Q: What does LDA + Kubo-Greenwood on PBEsol geometries give for C randomly substituted for Si in cobalt disilicide (Fm3̄m, cubic) (12.1 defects per 100 lattice sites, i.e. 18% of the Si sublattice, static lattice, directionally averaged) (remark: not checked against measurements; the true value may be far higher, owing to localization; the lattice partly rebuilt itself on relaxing; not fully relaxed)?
A: The residual electrical resistivity is 322 uOhm cm and the residual resistivity per unit defect concentration is 27 μΩ cm per % of sites.

Q: What does LDA + Kubo-Greenwood on PBEsol geometries give for randomly placed Fe atoms on Si sites in FeSi2 (P4/mmm) (6.2 per 100 lattice sites, or 9% of the Si sites, begun with parallel moments, atoms at rest, averaged over directions, two spin channels in parallel) (remark: not checked against measurements; spin mixing could raise it; the true value may be far higher, owing to localization; the host has few or slow carriers, so it may be off severalfold; functionals differ widely on it)?
A: The residual electrical resistivity is 323 uOhm cm and the residual resistivity per unit defect concentration is 52 μΩ cm per % of sites.